First-principles data

| Crystal | Case | Functional | Remark | log₁₀ of the forward reaction rate (s⁻¹) including zero-point energy at 125 °C | log₁₀ of the forward reaction rate (s⁻¹) including zero-point energy at 400 °C | Base-10 logarithm of the reverse rate constant (s⁻¹) including zero-point energy at 125 °C | Base-10 logarithm of the reverse rate constant (s⁻¹) including zero-point energy at 400 °C |
|---|---|---|---|---|---|---|---|
| regular C-O bond adjacent to the SiO2/4H-SiC(1-100) interface | 0.4 Å into the amorphous SiO2 from interface 1, total charge 0, reaction: C-O + H2 → C-H + H-O | r2SCAN + transition-state theory with a kT/h prefactor | one path at one site in one model; may include a change elsewhere in the stack; not checked against measurements | -18.0 | -5.2 | -35.8 | -15.7 |